Simulation summary

| compound | space group | functional | average volume per atom [Å3/atom] |
|---|---|---|---|
| Ca8Mn6Ti2O23 | Pmm2 | r²SCAN+U | 11.1 |